First-principles data

## triclinic Ag2 S2 Se1 Te1 Y2 [P1, #1]
r2SCAN results
hole mass (harmonic mean over directions): 0.473 m_e
shear modulus (Hill average): 28.00 GPa
Young's modulus (Hill average): 73.00 GPa
energy of mixing from YAgSSe and YAgSTe in the P21 structure: 5.278 meV/atom
Poisson's ratio (Hill average): 0.304
longitudinal speed of sound in a polycrystal: 4.195 km/s

## triclinic Ge7 Si5 Sn2 [P1, #1], neutral antisite Ge on the Si sublattice (site 1 of 5), 28-atom host supercell, chemical potentials taken from the elemental phases
HSE06 results
remark: doubtful: it includes the strain energy of another functional's geometry
defect formation energy: -0.05 eV

## trigonal Al3 Cu2 Pt1 Zr3 [P31m, #157], neutral antisite Pt on the Al sublattice, 27-atom supercell
HSE06 results
density of states within about 0.4 eV of the Fermi level: 0.509 states/eV per atom

## orthorhombic As1 In3 P2 [Pmm2, #25], neutral antisite In on the As sublattice, 24-atom supercell
r2SCAN results
remark: doubtful: the moment doesn't fit the electron count, so bands are partly filled on this k-mesh
net spin moment of the cell: 0.782 μB
largest spin moment on one atom: 0.122 μB

## AuAg6In2 [C2/m], neutral Ag-on-In antisite, 36-atom cell, from the pure elements
r2SCAN results
defect formation energy: 0.25 eV

## tetragonal Au4 Ga3 La2 Sb1 [P-4m2, #115], As-on-Sb substitution, on 1 of 4 sublattice sites
HSE06 results
substitution energy: 0.04 eV

## hexagonal ordered YTe0.5Se0.5 [P63/mmc, #194], (11-20)-oriented surface, 8.2 Å thick film
r2SCAN results
remark: doubtful: it includes the strain energy of another functional's geometry
surface energy: 0.91 J/m²

## AlB2-type NbB2 [P6/mmm]
EV93 results
density of states within about 0.4 eV of the Fermi level: 0.347 states/eV per atom

## orthorhombic B2 Fe5 [Cmmm, #65]
SevenNet-0 (machine-learned potential) results
shear modulus (Hill average): 83.94 GPa
Young's modulus (Hill average): 225.5 GPa
Poisson's ratio (Hill average): 0.343
longitudinal speed of sound in a polycrystal: 6.946 km/s
transverse speed of sound in a polycrystal: 3.393 km/s
elastic Debye temperature: 530.5 K

## orthorhombic Ge1 Mn6 V5 [Cmmm, #65]
r2SCAN results
remark: doubtful
lattice constant a: 4.238 Å
lattice constant b: 12.72 Å
lattice constant c: 6.006 Å
density: 6.737 g/cm³
mean distance to the nearest neighbour: 2.581 Å
shortest distance between two atoms: 2.573 Å

## monoclinic Al3 As6 Ga5 P2 [Pm, #6], neutral vacant Al site (site 1 of 3), 32-atom supercell
optPBE-vdW results
remark: doubtful: the moment doesn't fit the electron count, so bands are partly filled on this k-mesh
net spin moment of the cell: 0.667 μB
largest spin moment on one atom: 0.177 μB

## Zr3AlN [Cmcm]
r²SCAN+D3(BJ)-ATM results
energy of formation: -1.12 eV per atom

## trigonal Ag3 Rb1 Se2 [P-3m1, #164]
r2SCAN results
elastic constant C33: 11.08 GPa
elastic constant C44: 10.94 GPa
Poisson's ratio (Hill average): 0.251
longitudinal speed of sound in a polycrystal: 2.209 km/s
transverse speed of sound in a polycrystal: 1.273 km/s
elastic Debye temperature: 133.4 K

## orthorhombic Co1 Fe14 Si1 [Cmmm, #65], neutral vacant Fe site (site 3 of 6), 32-atom supercell
PBEsol results
density of states within about 0.4 eV of the Fermi level: 1.029 states/eV per atom
spin polarisation near the Fermi level: 5.12 %
net spin moment of the cell: 60.51 μB
largest spin moment on one atom: 2.452 μB

## orthorhombic Ca2 Mn1 N4 W1 [Pmn21, #31], neutral antisite Ca on the Mn sublattice, 32-atom supercell
r2SCAN results
net spin moment of the cell: 5 μB
largest spin moment on one atom: 3.991 μB

## Au1 In2 Ni1, slab cut parallel to the (11-20) plane, around 8 Å in thickness
PBEsol results
density of states within about 0.2 eV of the Fermi level: 0.445 states/eV per atom

## trigonal Ga1 Ge1 O3 [P-31m, #162]
mBJ results
mean electron mass: 0.36 electron masses

## monoclinic Be2 Hg1 S4 Zn1 [Cm, #8]
PBEsol results
mean electron mass: 0.21 electron masses

## triclinic Ge4 Se1 Sn2 Te5 [P1, #1], neutral vacant Sn site (next to 1 Se and 5 Te), 24-atom host supercell, chemical potentials taken from the elemental phases
HSE06 results
remark: doubtful: it includes the strain energy of another functional's geometry
defect formation energy: 0.42 eV

## trigonal C1 Ge5 [P-3m1, #164], neutral Ge interstitial, Ge-rich environment, 36 atoms per supercell
HSE06 results
defect formation energy: 1.18 eV

## tetragonal Mg1 Ni6 Sc1 Ti4 [I4/mmm, #139]
r2SCAN results
energy of formation: -0.38 eV per atom

## Ag4Cu5 [Cm], Pd substituting for Cu (site 2 of 5), 1 in 20
r2SCAN results
density of states within about 0.4 eV of the Fermi level: 0.286 states/eV per atom

## LaZnPO [P4/nmm], (100) surface, 6.0 Å film
HSE06 results
ionization potential: 4.07 eV

## rhombohedral Ba1 Se1 Sr1 Te1 [R3m, #160]
PET-OMAD-S (machine-learned potential) results
energy of formation: -1.88 eV per atom

## tetragonal Al8 Fe4 Lu1 [I4/mmm, #139], neutral vacant Al site (12-fold site), 26-atom host supercell, chemical potentials taken from the elemental phases
SevenNet-0 (machine-learned potential) results
defect formation energy: 1.78 eV

## Pd2NiGe4 [R-3m], (11-20) surface, 9.6 Å film
HISS results
calculated band gap: 0.00 eV

## hexagonal Ba4 O9 Ta2 [P63/m, #176], Bi-on-Ba substitution (site 3 of 3), on 1 of 8 sublattice sites
PBEsol results
substitution energy: 5.35 eV

## rhombohedral La2 Lu1 O6 Y1 [R3, #146], neutral antisite Lu on the La sublattice (site 2 of 2), 30-atom host supercell, chemical potentials taken from the elemental phases
PBEsol results
defect formation energy: -0.34 eV

## monoclinic Hf2 Te8 Ti1 Zr1 [C2/m, #12]
r²SCAN+D3(BJ) results
energy of formation: -0.96 eV per atom

## tetragonal Al1 Ir2 Mg1 [P4/mmm, #123]
PBEsol results
volume: 13.9 Å³ per atom

## tetragonal H1 I2 K1 [I4/mcm, #140]
HSE12s results
mean electron mass: 0.31 electron masses

## Ti4SnSiN2 [P-6m2], C substituting for N, 1 in 8
HSE06 results
density of states within about 0.4 eV of the Fermi level: 0.418 states/eV per atom